First-principles data

Task: estimate the DFT (PBEsol) result for orthorhombic MgHf₂In₃ (Cmmm, No. 65).
Answer: K0 91 GPa

Q: What does PET-MAD-S 1.6 (machine-learned potential) give for In_{W} (6-fold site) in monoclinic W₅Si₃ (C2/c, No. 15) (1 out of 20)?
A: The ΔE_sub is 3.09 eV.

Task: estimate the SevenNet-l3i5 (machine-learned potential) result for IrCo2 (P-6m2) (remark: not the ground state).
Answer: elastic stiffness c44 76.81 GPa, polycrystalline Poisson's ratio ν (Hill average) 0.329, polycrystalline longitudinal sound velocity 4.996 km/s, polycrystalline transverse sound velocity 2.519 km/s and Debye temperature from elastic constants 363.9 K

Q: What does HISS give for Ti_{Sb} in a sheet of SbBO₃ (1 out of 6) (remark: doubtful)?
A: The VBM depth below vacuum is 6.24 eV.

Q: What does HISS give for a sheet of Ta2Te3 (C2/m) (2 layers)?
A: The electronic DOS in a window of about ±0.2 eV centered on the Fermi energy is 0.244 states/eV per atom.

Q: What does MACE-MPA-0 (machine-learned potential) give for Zn_{Co} in rhombohedral CoAg (R3̄m, No. 166) (1 out of 16)?
A: The ΔE_sub is -1.08 eV.

Q: What does hybrid DFT (HSE06) give for a (110) slab of tetragonal V₅Cr₃ (P4/mmm, No. 123) (8.2 Å thick layer)?
A: The calculated E_gap is 0.00 eV.

Task: estimate the EAM (force field) result for a (001) slab of orthorhombic Ta₅WMo₆ (Immm, No. 71) (13.5 Å thick layer).
Answer: specific surface energy 2.17 J/m^2

Q: What does SCAN+rVV10 give for cubic Mg₂NH (Fd3̄m, No. 227)?
A: The effective mass of electrons is 0.41 m_e.

Task: estimate the TM result for monoclinic Cd₂Hg₂ZnSe₂S₃ (Cm, No. 8) (remark: doubtful: it includes the strain energy of another functional's geometry).
Answer: heat of formation -0.41 eV atom⁻¹

Task: estimate the DFT (r2SCAN) result for neutral Fᵢ in monoclinic Ga₅AlAs₃Sb₃ (Cm, No. 8) (36-atom cell, chemical potentials of the pure elements).
Answer: E_f -2.69 eV

Task: estimate the vdW-DF-C09 result for Mn_{V} in cubic Cs₂KVCl₆ (Fm3̄m, No. 225) (1 out of 4).
Answer: spin polarization near EF 100 %, net μ_spin per cell 10 μ_B and largest atomic spin magnetic moment 4.102 μ_B

Task: estimate the MACE-MPA-0+D3(BJ) (machine-learned potential) result for In3GaTe3Se (Pm).
Answer: K0 22 GPa

Task: estimate the HSEsol result for a (100) slab of tetragonal ThCuPO (P4/nmm, No. 129) (3.9 Å thick layer).
Answer: VBM depth below vacuum 4.19 eV

Q: What does DFT (PBEsol) give for a (110) slab of tetragonal Hf₂VZn (P4/mmm, No. 123) (16.2 Å thick layer) (remark: doubtful)?
A: The vacuum work function is 4.29 eV.

Q: What does DFT (PBEsol) give for the (001) surface of Ba3Ca4 (I4/mmm) (15.5 Å film)?
A: The electronic DOS in a window of about ±0.2 eV centered on the Fermi energy is 1.624 states/eV per atom.